{"compound": "rhombohedral BaFe2HfO6", "space_group": "R3", "method": "PET-OMat-S+D3(BJ) (machine-learned potential)", "bulk modulus K [GPa]": 128}
{"compound": "tetragonal BaPbHf2O6", "space_group": "P4/mmm", "method": "MACE-MPA-0 (machine-learned potential)", "bulk modulus K [GPa]": 168}